Computed values

Within DFT-PBE, GdHgCd in P63/mmc is found to have a density of 10.40 g cm⁻³, an energy relative to competing phases of -1 meV atom⁻¹, a crystal binding energy relative to isolated atoms of 1.95 eV/atom and an electronic density of states at the Fermi level N(E_F) of 0.79 per eV per atom.